Simulation summary

Crystal  Space group  Case  Functional  Remark  γ_surf [J m-2]
orthorhombic KGe₂N₃(010) surface  Cmc2₁, no. 36  -  DFT (r2SCAN)  -  1.14
orthorhombic WFeB(102) surface  Pnma, no. 62  -  DFT (r2SCAN)  -  3.23
rhombohedral ZnAlSbTe(11-23) surface  R3m, no. 160  -  r2SCAN+rVV10  may be polar  0.75
orthorhombic TiSnSe₃(102) surface  Pnma, no. 62  -  r2SCAN+rVV10  may be polar  0.30
L12 Ni₃Ge(111) surface  -  spin-paired calculation  DFT (PBEsol)  -  1.97
hexagonal Zr₅GaSn₃(10-10) surface  P6₃/mcm, no. 193  -  DFT (r2SCAN)  -  1.45
tetragonal AgHg₂GaTe₄(110) surface  I-42m, no. 121  -  r2SCAN+rVV10  -  0.33
monoclinic Na₄HgSe₃(001) surface  Cc, no. 9  -  r2SCAN+rVV10  may be polar  0.37
cubic Sc₃InO(100) surface  Pm-3m, no. 221  -  r2SCAN+rVV10  -  1.42
Ti3C2P  P63/mmc  (10-10) surface  DFT (r2SCAN)  -  1.92
monoclinic GeVTe₆(201) surface  C2/m, no. 12  -  r2SCAN+rVV10  -  0.23
triclinic TlSeS₂(110) surface  P1, no. 1  -  r2SCAN+rVV10  -  0.21
Hf3V2Ga6  Pmmn  (111) surface  DFT (r2SCAN)  -  1.88
orthorhombic NbWS₄(100) surface  Pmmn, no. 59  -  r2SCAN+D4  -  0.17
hexagonal YbAgGe(11-21) surface  P-62m, no. 189  -  DFT (PBEsol)  -  1.14
rhombohedral scandium(I) chloride(0001) surface  R-3m, no. 166  -  r2SCAN+rVV10  -  0.12
monoclinic In₃AsP₂(010) surface  Cc, no. 9  -  r2SCAN+rVV10  -  0.76
IrO2  Pa-3  (111) surface  DFT (r2SCAN)  -  1.83
cubic CaMg₃Zn₁₂S₁₆(211) surface  I-43m, no. 217  -  DFT (r2SCAN)  -  0.76
Ni3RuGe4  Pm  (10-1) surface, no spin  DFT (r2SCAN)  -  1.53
YPd6Ga4  P-6m2  (10-11) surface  DFT (r2SCAN)  -  1.40
cubic V₂CrRe(111) surface  Fm-3m, no. 225  -  DFT (r2SCAN)  -  3.18
orthorhombic Pr₂AuP₃(015) surface  Pnma, no. 62  -  DFT (r2SCAN)  -  0.94
YB12  Fm-3m  (110) surface  r2SCAN+rVV10  -  2.91